Simulation summary

Crystal; Case; Functional; Remark; Minimum incident He ion energy to reach the recoil threshold [eV]; Minimum incident Ne ion energy to reach the recoil threshold [eV]; Minimum incident Ar ion energy to reach the recoil threshold [eV]; Minimum incident Kr ion energy to reach the recoil threshold [eV]; Minimum incident Xe ion energy to reach the recoil threshold [eV]; Incident e⁻ energy at the onset of ejection by direct momentum transfer [keV]
Si(100)-(2×1), with one H on each dimer atom, then modified (added HCl: 1.7 per nm²); recoil ejection of H from the surface, kick along the outward normal to the H atom, which has 1 H-Si bond to the surface and lies 0.56 Å below the highest atom, 1.18 nm² cell at 0 K; r2SCAN molecular dynamics; "this method missed its lab check on differences between elements' cohesive energies; from the kinematics of one elastic head-on hit from behind, so not a sputtering threshold"; 5.61; 19.9; 37.5; 76.7; 119; 1.65
(001) surface of monoclinic ZrO2, bare and reconstructed; recoil ejection of Zr from the surface, outward normal impulse on the zirconium atom, bound to the surface via 5 oxygen neighbors and recessed 0.92 Å from the highest atom, 1.07 nm² simulation cell at 0 K; r2SCAN molecular dynamics; "not checked against measurements; may be off, as the trajectory didn't conserve energy well; the free atom's calculated spin isn't the real one's; it passes close to another atom; from the kinematics of one elastic head-on hit from behind, so not a sputtering threshold"; 75.9; 20.6; 14.4; 12.2; 12.6; 373
GaN(0001) partially Cl-terminated, 3 Cl to every 4 top-layer Ga; recoil ejection of Cl from the surface, outermost Cl atom with 1 Cl-Ga bond to the surface, recoil along the outward surface normal, 1.05 nm² cell, 0 K; r2SCAN molecular dynamics; "not checked against measurements; from the kinematics of one elastic head-on hit from behind, so not a sputtering threshold"; 12.3; 4.83; 4.48; 5.35; 6.67; 67.7
bare tetragonal SrTiO3(001), SrO-ended; recoil ejection of O from the surface, kick along the outward normal to the O atom, which has 1 O-Ti and 4 O-Sr bonds to the surface and is outermost, 1.21 nm² cell at 0 K; r2SCAN molecular dynamics; "not checked against measurements; the fragment may still share charge with the slab where its flight was stopped; from the kinematics of one elastic head-on hit from behind, so not a sputtering threshold"; 15.0; 9.72; 11.7; 17.8; 24.8; 65.7